Computed values

| compound | space group | case | method | longest Rh bond length in the first coordination shell [Å] | average strain perpendicular to the loading direction [%] |
|---|---|---|---|---|---|
| RhCo2 | C2/m | -3% axial strain in the [010] direction | PBEsol | 2.625 | 0.923 |